DFT results

[DFT (LDA)] CsCl-type TiRu, (110) facet, 12.9 Å thick (remark: doubtful: it includes the strain energy of another functional's geometry): surface energy = 3.02 J/m²
[DFT-PBE] CoNiCu [P3m1], (11-20) facet, 3.8 Å thick: theoretical band gap = 0.00 eV